crystal & symmetry & system & functional & remark & energy of Mn²⁺'s emission from r2SCAN+U [eV] \\
\hline
MgBe2(PO4)2 & P21/c, monoclinic & - & r2SCAN+U, scaled to measurement & - & 1.59 \\
kilchoanite (Ca3Si2O7) & - & - & r2SCAN+U, scaled to measurement & - & 2.12 \\
CaLu2O4 & Cmcm, orthorhombic & - & r2SCAN+U, scaled to measurement & - & 1.70 \\
SrZnO2 & Pnma, orthorhombic & - & r2SCAN+U, scaled to measurement & - & 2.21 \\
Sr2SbAs3O12 & P63/mcm, hexagonal & - & r2SCAN+U, scaled to measurement & relaxed in a mixed state, so perhaps too high & 2.48 \\
Zn2GeSiN4 & I-4 & - & r2SCAN+U, scaled to measurement & - & 1.98 \\
MgZnS2 & P-4m2 & - & r2SCAN+U, scaled to measurement & - & 2.25 \\
Cd2B2O5 & P-1 & - & r2SCAN+U, scaled to measurement & - & 2.00 \\
alpha-Mg2SiO4 & - & ion: Mn2+ & r2SCAN+U, scaled to measurement & - & 1.89 \\
KMgHfF7 & Cmcm & - & r2SCAN+U, scaled to measurement & - & 2.16 \\
Ba2ZnSe3 & Pnma, orthorhombic & - & r2SCAN+U, scaled to measurement & - & 2.26 \\
Zn5SbO7F & P213, cubic & ion: Mn2+ & r2SCAN+U, scaled to measurement & - & 2.53 \\
ordered TlCd0.5Zn0.5F3 & P2/c, monoclinic & - & r2SCAN+U, scaled to measurement & - & 2.03 \\
MgHf(BO3)2 & R-3 & - & r2SCAN+U, scaled to measurement & - & 1.93 \\
SrAs2O6 & P-31m & ion: Mn2+, site: Sr & r2SCAN+U, scaled to measurement & - & 2.63 \\
Sr3MgTa2O9 & P21/c, monoclinic & ion: Mn2+ & r2SCAN+U, scaled to measurement & - & 1.55 \\
Cd3Sc2Ge3O12 & Ia-3d, cubic & - & r2SCAN+U, scaled to measurement & - & 2.21 \\
MgBeF4 & I41/a, tetragonal & - & r2SCAN+U, scaled to measurement & - & 2.33 \\
Ca2LaMg2Si2O8(AsO4) & I41/acd & - & r2SCAN+U, scaled to measurement & - & 1.66 \\
MgZnSnO4 & I-42d & ion: Mn2+ & r2SCAN+U, scaled to measurement & - & 2.51 \\
Ca2MgScAlSiS8 & P21/m, monoclinic & ion: Mn2+, site: Ca & r2SCAN+U, scaled to measurement & - & 2.08 \\
Zn3(BO3)2 & Pnnm, orthorhombic & - & r2SCAN+U, scaled to measurement & - & 1.81 \\
NH4Mg3AlSi3O10(OH)2 & P21, monoclinic & ion: Mn2+ & r2SCAN+U, scaled to measurement & - & 1.63 \\
ordered Na0.5Li0.5CdAlF6 & P321, trigonal & - & r2SCAN+U, scaled to measurement & - & 2.22 \\